Computed values

Compound & Case & Functional & Remark & IR intensity per cell with the field normal to the surface [km/mol] \\
\hline
otherwise H-terminated Si(110) & band of the symmetric stretch of H bonded to two Si (one mode per cell) at the reacting site after the step Si2H5* → SiH* + SiH4(g) (at two bonded surface atoms (Si-Si2H5 and Si-H)), 1.3 nm² surface cell & r²SCAN+rVV10 & not checked against measurements; this method's intensities are noisy on Si and Ge, and weak ones by twofold or more; the product may have lower forms & 1.4 \\